Simulation summary

compound  symmetry  system  theory  remark  result
wurtzite GaN  P63mc  Ru on Ga's site, charge 0, spin 1/2, about Cs symmetry, nucleus: Ga with 4 N at 1.91 to 1.95 Å, 3.25 Å from the atom with the most spin, mean of 2 alike  r²SCAN on HSE06 geometries  the isotropic part lacks core polarization; in a test radical the isotropic part was over 25% off the all-electron value  isotropic ⁶⁹Ga hyperfine coupling a 22.5 MHz; axial ⁶⁹Ga hyperfine coupling b (A∥ = a + 2b) 3.24 MHz
hydroxyl-covered monoclinic ZrO2(-111) with a bridging OH density of 4.5 × 10¹⁴ cm⁻²  -  C atom (bonded to H, O and C, and to O of the surface) of intact adsorbed MeCHO, coverage 0.75 × 10¹⁴ cm⁻²  HSE06 ΔSCF on r²SCAN+rVV10 geometries  not checked against measurements; a bond of the surface opens  core-level C 1s binding-energy shift (relative to C bonded to H, O and C in gaseous MeCHO) -1.54 eV
trisilylamine adsorbed on bare wurtzite ZnO(10-10)  -  intact molecule, surface coverage 0.75 nm^-2  ωB97M-V//r²SCAN+rVV10  not checked against measurements; at best metastable, as a reacted form is lower in r2SCAN+rVV10  adsorption energy (negative if bound) -1.23 eV
gaseous Si(NMe2)2(OH)  -  name: bis(dimethylamido)(hydroxo)silicon  binary-encounter-Bethe (BEB) theory on Hartree-Fock orbitals with an ωB97M-V threshold  this method missed its lab check  peak total electron-impact ionization cross section 20.0 Å²
single P atom adsorbed on the bare (001) surface of W2N in the tetragonal β-Mo2N structure  -  -  transition-state theory on r²SCAN+rVV10 with rev-vdW-DF2's prefactor  this method missed its lab check on barriers; a lower route may have been missed; the slab's magnetism may be an artefact; the surface is metastable, as it has a lower form  rate per path of hopping in the easiest direction (25 °C) 9.2e-27 s⁻¹; rate per path of hopping in the easiest direction (100 °C) 6.5e-19 s⁻¹; rate per path of hopping in the easiest direction (250 °C) 5.7e-10 s⁻¹; rate per path of hopping in the easiest direction (400 °C) 5.2e-05 s⁻¹
α-cristobalite SiO2(101) with 4.9 single silanols per nm²  -  band of the bend of OH bonded to Si (mixed with the Si-O stretch of OH bonded to Si; motion of the slab's own bonds; the lower in wavenumber of 2 such; one mode per cell) at the reacting site before the step Zn-O-H* + Hf(NMe2)4 → Zn-O-Hf(NMe2)3* + HNMe2 (earlier: ZnMe2 binds at O-H and loses Me as CH4, then H2O replaces the grafted group's Me with OH, releasing CH4), 1.6 nm² cell  rev-vdW-DF2  such values missed their lab check in r2SCAN+rVV10  harmonic wavenumber 967 cm-1
amorphous In-Zn-O with In:Zn = 1:3  -  O atom (bonded to 4 Zn; 3.06 Å from the defect) at an O vacancy holding one H (charge +1; as H on metal; the missing O was bonded to 1 In and 3 Zn; nearest metals In at 1.8 Å, Zn at 2.1 Å, Zn at 2.2 Å, Zn at 2.2 Å and In at 3.3 Å)  r2SCAN  such values missed their lab check; a learned potential made the glass  quadrupole coupling C_Q of ¹⁷O -2.12 MHz; field-gradient asymmetry η 0.69
a bilayer of SnSSe (S-Sn-Se from the bottom) on SnS2 sliding from AbC AbC to AbC BcA stacking  -  sites lettered from the bottom, anions in capitals, strained to a common lattice  r²SCAN+rVV10  not checked against measurements  lattice constant 3.694 Å; biaxial strain of the SnS2 layer 1.07 %; biaxial strain of the SnSSe (S-Sn-Se from the bottom) layer -1.12 %; magnitude of the electrostatic potential step across a lone SnSSe layer on this lattice 0.303 V; change in the electrostatic potential step (vacuum above minus below) -0.1 mV; switchable 2D polarization (half the magnitude of the change in the vertical dipole per area) 0.000 pC/m